Within vdW-DF2, the WMoO5(010) surface (Amm2) (film thickness 3.7 Å) (remark: doubtful: it includes the strain energy of another functional's geometry) is found to have a surface energy per unit area of 0.5 J/m^2.

the tetragonal SrHfO3(100) surface (I4/mcm) (film thickness 11.4 Å) was studied in WC (remark: doubtful: it includes the strain energy of another functional's geometry), where its surface energy per unit area equals 1.3 J/m^2.

the ordered Si1.5Ge0.5C(100) surface (I-4m2) (film thickness 4.9 Å) was studied in DFT-PBEsol, where its surface energy per unit area equals 1.5 J/m^2.

the Hf3S4(001) surface (C2/m) (film thickness 11.2 Å) was studied in DFT-PBE (remark: doubtful: it includes the strain energy of another functional's geometry), where its surface energy per unit area equals 0.4 J/m^2.

When ZrO2 (monoclinic, P21/c) is measured, the mean surface energy is 3.4 J/m² (surface enthalpy, anhydrous surface, averaged over facets, calorimetry on nanoparticles). The (110) surface of anatase-type ZrO2 (I41/amd) (4.2 Å film) was studied in DFT-PBEsol, where its surface energy per unit area equals 1.8 J/m^2.

The (100) surface of Al2PAs (Pmn21) (7.9 Å film) was studied in MACE-MPA-0 (machine-learned potential), where its surface energy per unit area equals 0.7 J/m^2.

The (11-20) surface of Mg2Cl3Br (P-6m2) (4.3 Å film) was studied in PET-OMAD-S (machine-learned potential), where its surface energy per unit area equals 0.1 J/m^2.

the ordered AlP0.4As0.6(100) surface (Imm2) (film thickness 5.9 Å) was studied in PBE+D4 (remark: doubtful: it includes the strain energy of another functional's geometry), where its surface energy per unit area equals 1.1 J/m^2.

Within PET-OMAD-S (machine-learned potential), the CaF2-type PtAl2(111) surface (film thickness 3.4 Å) is found to have a surface energy per unit area of 1.2 J/m^2.

Within DFT (r2SCAN), the (100) surface of orthorhombic OsB2 (Pmmn) (8.7 Å film) (remark: doubtful: it includes the strain energy of another functional's geometry) is found to have a surface energy per unit area of 2.5 J/m^2.

The (001) surface of Cr3S4 (C2/m) (15.5 Å film) was studied in PET-OMat-S (machine-learned potential) (remark: not the ground state), where its surface energy per unit area equals 1.2 J/m^2.

Within WC, the Al2MnCu(110) surface (P4/mmm) (film thickness 8.0 Å) (remark: doubtful: it includes the strain energy of another functional's geometry) is found to have a surface energy per unit area of 1.8 J/m^2.

Within EAM (force field), the Mg5Au(10-10) surface (R32) (film thickness 4.6 Å) is found to have a surface energy per unit area of 0.6 J/m^2.

Within DFT-PBEsol, the (010) surface of SrVN2 (P21/c) (7.3 Å film) is found to have a surface energy per unit area of 1.5 J/m^2.

Within WC, the (001) surface of galena (PbS) (Fm-3m) (6.0 Å film) (remark: doubtful: it includes the strain energy of another functional's geometry) is found to have a surface energy per unit area of 0.2 J/m^2.

the Pt3Au2Cu(100) surface (C2/m) (film thickness 8.6 Å) was studied in PET-MAD-S 1.6 (machine-learned potential), where its surface energy per unit area equals 1.7 J/m^2.